Computed values

r2SCAN predicts that TaCuS2 (P6_3mc, #186) has an interband ε2 (3 eV) of 7.6 and an interband ε2 (5 eV) of 9.0.
r2SCAN gives YSi (Pnma, #62) an interband ε2 (3 eV) of 14 and an interband ε2 (5 eV) of 9.6.
r2SCAN predicts that CdHg3Ca4 (R-3m, #166) has an interband ε2 (0.5 eV) of 39, an interband ε2 (0.75 eV) of 12, an interband ε2 (1 eV) of 7.6, an interband ε2 (1.25 eV) of 5.9, an interband ε2 (1.5 eV) of 5.6 and an interband ε2 (2 eV) of 6.4.
r2SCAN predicts that Ni5Al3Ge2 (Cmcm) has an interband ε2 (3 eV) of 11 and an interband ε2 (5 eV) of 13.
r2SCAN predicts that Pt4Ba3As4 (Immm, #71) has an interband ε2 (3 eV) of 7.9 and an interband ε2 (5 eV) of 6.8.
r2SCAN predicts that In3Ni2Mg8 (Cmmm, #65) has an interband ε2 (0.5 eV) of 105, an interband ε2 (0.75 eV) of 67, an interband ε2 (1 eV) of 43, an interband ε2 (1.25 eV) of 29, an interband ε2 (1.5 eV) of 25 and an interband ε2 (2 eV) of 23.
r2SCAN predicts that GaZnAu5 (Cmcm, #63) has an interband ε2 (0.5 eV) of 61, an interband ε2 (0.75 eV) of 53, an interband ε2 (1 eV) of 42, an interband ε2 (1.25 eV) of 30, an interband ε2 (1.5 eV) of 23 and an interband ε2 (2 eV) of 15.
r2SCAN predicts that Pd3RuSc4 (P4/mmm, #123) has an interband ε2 (3 eV) of 7.5 and an interband ε2 (5 eV) of 13.
r2SCAN+rVV10 gives LaAcTh2Sb4 (P2/m) an interband ε2 (3 eV) of 13 and an interband ε2 (5 eV) of 9.5.
r2SCAN+rVV10 predicts that BiIrTe (P21/c) has an interband ε2 (0.5 eV) of 0.68, an interband ε2 (0.75 eV) of 1.3, an interband ε2 (1 eV) of 4.5, an interband ε2 (1.25 eV) of 10, an interband ε2 (1.5 eV) of 19 and an interband ε2 (2 eV) of 22.
r2SCAN gives AlIrNiY2 (Imm2, #44) an interband ε2 (3 eV) of 11 and an interband ε2 (5 eV) of 7.0.
r2SCAN predicts that GaCu2Sr (R-3m, #166) has an interband ε2 (3 eV) of 3.8 and an interband ε2 (5 eV) of 4.5.
r2SCAN gives GaIr2Sc2 (Immm, #71) an interband ε2 (3 eV) of 17 and an interband ε2 (5 eV) of 9.5.
r2SCAN gives Zn4Ni2Y3 (C2/m, #12) an interband ε2 (0.5 eV) of 82, an interband ε2 (0.75 eV) of 57, an interband ε2 (1 eV) of 35, an interband ε2 (1.25 eV) of 22, an interband ε2 (1.5 eV) of 18 and an interband ε2 (2 eV) of 13.
r2SCAN gives TaHfCa2As4 (P2/m, #10) an interband ε2 (0.5 eV) of 10, an interband ε2 (0.75 eV) of 11, an interband ε2 (1 eV) of 13, an interband ε2 (1.25 eV) of 13, an interband ε2 (1.5 eV) of 12 and an interband ε2 (2 eV) of 8.8.
r2SCAN predicts that AuPd3Sr2 (R-3m, #166) has an interband ε2 (0.5 eV) of 21, an interband ε2 (0.75 eV) of 25, an interband ε2 (1 eV) of 31, an interband ε2 (1.25 eV) of 27, an interband ε2 (1.5 eV) of 18 and an interband ε2 (2 eV) of 22.
r2SCAN gives Zr5Ru6Sn (Immm) an interband ε2 (3 eV) of 23 and an interband ε2 (5 eV) of 16.
r2SCAN+rVV10 predicts that Y6GeAs2Te3 (C2/m, #12) has an interband ε2 (0.5 eV) of 1.6, an interband ε2 (0.75 eV) of 0.62, an interband ε2 (1 eV) of 0.58, an interband ε2 (1.25 eV) of 3.3, an interband ε2 (1.5 eV) of 4.5 and an interband ε2 (2 eV) of 6.8.
r2SCAN predicts that Ta2RhPt (Cmmm) has an interband ε2 (0.5 eV) of 25, an interband ε2 (0.75 eV) of 19, an interband ε2 (1 eV) of 21, an interband ε2 (1.25 eV) of 21, an interband ε2 (1.5 eV) of 23 and an interband ε2 (2 eV) of 32.
r2SCAN gives VNb2Ta (P4/mmm, #123) an interband ε2 (3 eV) of 17 and an interband ε2 (5 eV) of 16.
r2SCAN gives Pd6Ca2P (C2/m, #12) an interband ε2 (0.5 eV) of 63, an interband ε2 (0.75 eV) of 38, an interband ε2 (1 eV) of 28, an interband ε2 (1.25 eV) of 25, an interband ε2 (1.5 eV) of 18 and an interband ε2 (2 eV) of 15.
r2SCAN predicts that Ag5Ga2Sn (Immm) has an interband ε2 (3 eV) of 7.5 and an interband ε2 (5 eV) of 3.8.
r2SCAN gives Pd5Mg3 (Pbam, #55) an interband ε2 (0.5 eV) of 71, an interband ε2 (0.75 eV) of 30, an interband ε2 (1 eV) of 32, an interband ε2 (1.25 eV) of 39, an interband ε2 (1.5 eV) of 25 and an interband ε2 (2 eV) of 16.
r2SCAN gives GaZrRh2 (Fm-3m, #225) an interband ε2 (0.5 eV) of 8.5, an interband ε2 (0.75 eV) of 11, an interband ε2 (1 eV) of 20, an interband ε2 (1.25 eV) of 19, an interband ε2 (1.5 eV) of 14 and an interband ε2 (2 eV) of 18.
r2SCAN predicts that Al2Ga4Zn (P2_1/m, #11) has an interband ε2 (3 eV) of 9.5 and an interband ε2 (5 eV) of 2.0.
r2SCAN predicts that Y4GeSiC (Cmcm, #63) has an interband ε2 (0.5 eV) of 20, an interband ε2 (0.75 eV) of 22, an interband ε2 (1 eV) of 16, an interband ε2 (1.25 eV) of 15, an interband ε2 (1.5 eV) of 14 and an interband ε2 (2 eV) of 17.
r2SCAN predicts that Y3Ga2Sn2 (Immm) has an interband ε2 (0.5 eV) of 34, an interband ε2 (0.75 eV) of 17, an interband ε2 (1 eV) of 12, an interband ε2 (1.25 eV) of 11, an interband ε2 (1.5 eV) of 15 and an interband ε2 (2 eV) of 22.
r2SCAN predicts that In2Au3Ba8 (Cmmm, #65) has an interband ε2 (0.5 eV) of 48, an interband ε2 (0.75 eV) of 30, an interband ε2 (1 eV) of 21, an interband ε2 (1.25 eV) of 16, an interband ε2 (1.5 eV) of 11 and an interband ε2 (2 eV) of 5.8.
r2SCAN predicts that CuLa2N (Cmcm, #63) has an interband ε2 (3 eV) of 8.2 and an interband ε2 (5 eV) of 6.1.
r2SCAN gives IrRhO4 (Cmmm, #65) an interband ε2 (0.5 eV) of 37, an interband ε2 (0.75 eV) of 17, an interband ε2 (1 eV) of 8.3, an interband ε2 (1.25 eV) of 6.5, an interband ε2 (1.5 eV) of 6.5 and an interband ε2 (2 eV) of 4.7.
r2SCAN predicts that YNi4ZnSn2 (R-3m) has an interband ε2 (3 eV) of 7.6 and an interband ε2 (5 eV) of 8.6.
r2SCAN gives Al4Ni2Fe (R-3m, #166) an interband ε2 (3 eV) of 9.5 and an interband ε2 (5 eV) of 10.